Calculated properties

With hybrid DFT (HSE06), we obtain for vanadium incorporated on the Ru sublattice in B2 RuSi (site fraction 1/16) (remark: doubtful: it includes the strain energy of another functional's geometry) a substitution energy of 1.69 eV. Calculations on Al substituting for Zn in Mg3Pt3Zn2 (P63/mcm) (1 in 8) with DFT (r2SCAN) (remark: doubtful) yield a substitution energy of -0.73 eV.